First-principles data

| crystal | symmetry | system | method | electronic part of the relative permittivity after widening the bandgap to that of HSE06 | ε$_{static}$ (E$_g$ widened to the HSE06 value) |
|---|---|---|---|---|---|
| BaSn$_3$O$_4$ | P-62c, no. 190 | carriers: holes | PBEsol, with the gap widened to HSE06's | 5.4 | 14.1 |